First-principles data

monoclinic (P21/c) ZrO2 with In on 6.25% of the cation sites and compensating vacancies on 1.56% of the O sites, stress-free, one quasi-random Zr30In2O63 cell; r2SCAN+rVV10; mean Bader charge on In atoms 2.00 e; mean Bader charge on Zr atoms 2.68 e; mean Bader charge on O atoms -1.34 e
bare Mo(110), reaction ZnEt2 → C4H9Zn* + H* (by C-H scission; ZnEt2 = diethylzinc) at a full inhibitor layer of aniline (bound by aniline → C6H6N* + ½ H2; 2.6 per nm²), 1.54 nm² cell; optB88-vdW//r2SCAN+rVV10 (remark: not checked against measurements; the inhibitors move aside, over an unknown barrier); apparent barrier (transition state vs. separated reactants) 1.68 eV; change in transition-state energy on inhibition, inhibited minus uninhibited, most favourable site on each surface 3.08 eV; ΔE_rxn (separated reactants → adsorbed products) 1.23 eV
unsupported ultrathin film of alpha-phase Al2O3 (corundum, R-3c) consisting of 8 cation layers parallel to (0001), planes indexed using lattice constants 4.8, 4.8, 13.0 Å, after adsorption of 2 HF on each face of the 20 Å² cell; r2SCAN+rVV10 (remark: not checked against measurements; sensitive to the arrangement of H); effective coordination number (ECoN) of cation layer 1 from the higher-vacuum-level surface 5.0; effective coordination number (ECoN) of cation layer 2 from the higher-vacuum-level surface 5.9; effective coordination number (ECoN) of cation layer 3 from the higher-vacuum-level surface 5.8; effective coordination number (ECoN) of cation layer 4 from the higher-vacuum-level surface 5.8; effective coordination number (ECoN) of cation layer 5 from the higher-vacuum-level surface 5.8; effective coordination number (ECoN) of cation layer 6 from the higher-vacuum-level surface 5.8
gaseous [CuI]2, name: copper monoiodide dimer; binary-encounter-Bethe (BEB) theory on Hartree-Fock orbitals with an ωB97M-V threshold (remark: not checked against measurements; Hartree-Fock's electronic state may differ from DFT's); peak electron-impact total ionization cross section (TICS) 15.3 Å²; electron energy E_max at peak ionization cross section 71 eV
an isolated pair of neutral Mg and Rb atoms, lowest electronic state found; scalar-relativistic r2SCAN; energy of the next electron configuration found above the lowest at 0.7 Å separation 0.06 eV; energy of the next electron configuration found above the lowest at 0.8 Å separation 0.46 eV; energy of the next electron configuration found above the lowest at 0.9 Å separation 0.38 eV; energy of the next electron configuration found above the lowest at 1 Å separation 0.02 eV; energy of the next electron configuration found above the lowest at 1.1 Å separation 0.32 eV; energy of the next electron configuration found above the lowest at 1.2 Å separation 0.46 eV
NH2/NH-terminated amorphous Si3N4 (4.3 NH2/nm², 4.3 NH/nm²), reaction N-H* + Hf(NO3)4 → N-Hf(NO3)3* + HNO3 at a full inhibitor layer of acetylacetone (enol) (bound by Hacac + NH2* → C5H7O2* + NH3; 3.4 per nm²), in-plane cell area 1.16 nm², pressure of the gas 10 Pa; transition-state theory on rev-vdW-DF2//r2SCAN+rVV10 (remark: not checked against measurements; from a constrained structure, not a true saddle; its edge-sharing tetrahedra may be unusually reactive; one patch of a glass that a learned potential made; the slab has a lower form; with estimated vibrations); log10 of the rate constant from the adsorbed state in s⁻¹ at 250 °C -38.7
Rh_2 on single-layer MoSe2, lowest total energy among the structures sampled, no cluster-surface reaction; rev-vdW-DF2 (remark: the same calculation in r2SCAN+rVV10 missed its lab check; rests on an intact structure that is metastable against reacting with the surface); Eb/n relative to isolated adatoms (positive = attractive) 0.28 eV; single-atom removal energy, referenced to an isolated adatom on the surface 0.57 eV; formation energy per atom with respect to bulk metal 2.83 eV; average binding energy per atom of the supported cluster, free-atom reference (positive = bound) 3.28 eV
low-density a-InGaZnO4 (ρ = 5.24 g/cm³), O atom (bonded to 2 Ga and 1 Zn at 1.84 to 2.04 Å), defect-free, melt-quenched sample 5; LAK on r2SCAN geometries (remark: such values missed their lab check; a learned potential made the glass; the sign means little, as η is near 1); ¹⁷O C_Q 5.24 MHz